HSE06@PBE predicts that a sheet of Bi3Sb3Se4Te5 (Cm) (1 layer) has a calculated Eg^dir of 1.424 eV.
r²SCAN predicts that a sheet of tetragonal bismuth(III) oxybromide (P4/nmm, #129) (N = 2 layers) has a calculated Eg^dir of 3.043 eV. Experimentally, bulk BiOBr (P4/nmm) has a smallest direct gap of 3.0 eV (293 K, optical absorption).
GGA-PBEsol predicts that litharge (plumbous oxide) (remark: doubtful: it includes the strain energy of another functional's geometry) has a heat of formation of -1.14 eV/atom. In experiments on it, the formation enthalpy is -52.4 kcal/mol (red, 298 K).
GGA-PBEsol predicts that the Ga2In3P4As (010) surface (Imm2, #44) (8.1 Å thick film) has a conduction band minimum below the vacuum level of 4.09 eV.
r²SCAN predicts that the ditantalum pentoxide (010) surface (Cmmm, #65) (13.0 Å thick film) has a VBM depth below vacuum of 5.87 eV.
GGA-PBEsol predicts that PdAsP (Cc) (remark: doubtful) has a calculated largest gap near EF of 0.446 eV and a calculated E_gap (HOMO-LUMO) of 0.446 eV. Experiment gives PdAsP (phase not stated) a band gap of 0.45 eV (ceramic, thermal gap, from data above 550 K, resistivity vs temperature).
HSE03 gives Al-site Si in CuPt-type In0.5Al0.5P (on 1 of 7 sublattice sites) a calculated E_gap (HOMO-LUMO) of 0.000 eV.
GGA-PBE gives a neutral Al-on-As antisite in Al4P3As (Amm2) (32-atom cell) a mean outward NN displacement Δr around the defect of 0.099 Å and a largest host-atom relaxation distance of 0.131 Å.